Formula & Symmetry & Case & Functional & Remark & Result \\
\hline
CSi₇ & R3m & - & GGA-PBEsol & - & density of states within about 0.2 eV of the Fermi level 0.089 states/eV per atom \\
Ni2B & I4/mcm & (101) surface, 8.0 Å film & vdW-DF-cx & - & density of states within about 0.2 eV of the Fermi level 0.611 states/eV per atom \\
(100)-oriented Al₄Ni₃Pt surface & Cmmm & slab thickness = 5.8 Å & GGA-PBEsol & - & density of states within about 0.2 eV of the Fermi level 0.501 states/eV per atom \\
(010)-oriented FeMnB₂ surface & Pmc2₁ & slab thickness = 8.1 Å & GGA-PBEsol & - & density of states within about 0.2 eV of the Fermi level 0.638 states/eV per atom; spin polarisation near the Fermi level -11.08 %; largest spin moment on one atom 1.986 μB \\
ZrTaC2 & R-3m & (11-20) surface, 4.8 Å film & GGA-PBE & - & density of states within about 0.2 eV of the Fermi level 0.480 states/eV per atom \\
ThCr2Si2-type BaRh2As2 & I4/mmm & (101) surface, 7.7 Å film & GGA-PBEsol & - & density of states within about 0.2 eV of the Fermi level 0.319 states/eV per atom \\
WMo & Pmm2 & - & GGA-PBEsol & - & density of states within about 0.2 eV of the Fermi level 0.545 states/eV per atom \\
(100)-oriented AuLaSb₂ surface & P4/nmm & slab thickness = 4.4 Å & LDA & doubtful & density of states within about 0.2 eV of the Fermi level 0.501 states/eV per atom \\
W6C5 & C2/m & (010) surface, 4.6 Å film & GGA-PBE & - & density of states within about 0.2 eV of the Fermi level 0.675 states/eV per atom \\
(110)-oriented K surface & Im3̄m & slab thickness = 11.1 Å & LDA & - & density of states within about 0.2 eV of the Fermi level 0.809 states/eV per atom \\
AuGa2 & Fm-3m & (110) surface, 11.0 Å film & GGA-PBEsol & doubtful & density of states within about 0.2 eV of the Fermi level 0.375 states/eV per atom \\
(010)-oriented Mo₃TaTi₂ surface & Cmmm & slab thickness = 9.2 Å & WC & - & density of states within about 0.2 eV of the Fermi level 1.046 states/eV per atom \\
VMo₂TiTe₈ & Pm & 2D slab, 1L & LDA & - & density of states within about 0.2 eV of the Fermi level 0.564 states/eV per atom \\
AgLi & I4₁/amd & - & GGA-PBE & - & density of states within about 0.2 eV of the Fermi level 0.332 states/eV per atom; mean Fermi velocity 8.574 10⁵ m/s \\
(010)-oriented Ni₂CoFe₅ surface & Cmm2 & slab thickness = 7.7 Å & GGA-PBEsol & - & density of states within about 0.2 eV of the Fermi level 1.042 states/eV per atom; spin polarisation near the Fermi level -43.55 %; largest spin moment on one atom 2.858 μB \\
HfZr2CN2 & P-3m1 & (10-10) surface, 11.2 Å film & LDA & - & density of states within about 0.2 eV of the Fermi level 0.333 states/eV per atom \\
Zr4AgCu & C2/m & - & r²SCAN & - & density of states within about 0.2 eV of the Fermi level 0.595 states/eV per atom \\
MoGe2 & Pnma & (100) surface, 12.6 Å film & GGA-PBEsol & - & density of states within about 0.2 eV of the Fermi level 0.488 states/eV per atom \\
SnTiSe₄ & C2/m & - & r2SCAN+rVV10 & - & density of states within about 0.2 eV of the Fermi level 0.284 states/eV per atom \\
Co2HfSi2 & I4/mmm & (100) surface, 5.6 Å film & WC & - & density of states within about 0.2 eV of the Fermi level 1.080 states/eV per atom \\
SnInAu₂ & Pmn2₁ & - & r²SCAN & - & density of states within about 0.2 eV of the Fermi level 0.359 states/eV per atom \\
TaMgN₂ & - & slab cut parallel to the (110) plane, slab thickness ca. 9 Å, Miller indices {100} in the underlying cubic lattice, Zn substitution at the outermost Mg positions & GGA-PBEsol & - & density of states within about 0.2 eV of the Fermi level 0.177 states/eV per atom \\
(110)-oriented NiCoB surface & Fmmm & slab thickness = 7.1 Å & GGA-PBEsol & - & density of states within about 0.2 eV of the Fermi level 0.994 states/eV per atom; spin polarisation near the Fermi level -42.05 %; largest spin moment on one atom 1.185 μB \\
CuAgInSn & P3m1 & (11-20) surface, 4.3 Å film & revPBE & - & density of states within about 0.2 eV of the Fermi level 0.711 states/eV per atom \\
CoMnBe₂ & Fm3̄m & - & optB88-vdW & - & density of states within about 0.2 eV of the Fermi level 0.399 states/eV per atom; mean Fermi velocity 4.610 10⁵ m/s; spin polarisation near the Fermi level -23.33 %; largest spin moment on one atom 2.547 μB \\
(010)-oriented NbTiHfN₃ surface & Imm2 & slab thickness = 8.7 Å & GGA-PBEsol & - & density of states within about 0.2 eV of the Fermi level 0.434 states/eV per atom \\
(110)-oriented B2 MnNi surface & Pm3̄m & slab thickness = 10.1 Å & GGA-PBE & - & density of states within about 0.2 eV of the Fermi level 0.604 states/eV per atom; spin polarisation near the Fermi level -26.96 %; largest spin moment on one atom 3.568 μB \\
(100)-oriented TaTiSiGe surface & Pmn2₁ & slab thickness = 7.0 Å & revPBE & - & density of states within about 0.2 eV of the Fermi level 0.783 states/eV per atom \\
(112̄0)-oriented Al₄CuRu surface & R3̄m & slab thickness = 8.2 Å & GGA-PBE & - & density of states within about 0.2 eV of the Fermi level 0.473 states/eV per atom \\
(100)-oriented RuWN surface & P4/nmm & slab thickness = 5.6 Å & r²SCAN & - & density of states within about 0.2 eV of the Fermi level 0.872 states/eV per atom \\
(0001)-oriented Ag surface & R3̄m & slab thickness = 7.0 Å & PBE+D3 & doubtful & density of states within about 0.2 eV of the Fermi level 0.305 states/eV per atom \\
(112̄0)-oriented FeMgB₄ surface & P6/mmm & slab thickness = 7.5 Å & GGA-PBE & - & density of states within about 0.2 eV of the Fermi level 0.424 states/eV per atom; spin polarisation near the Fermi level 9.62 %; largest spin moment on one atom 2.110 μB \\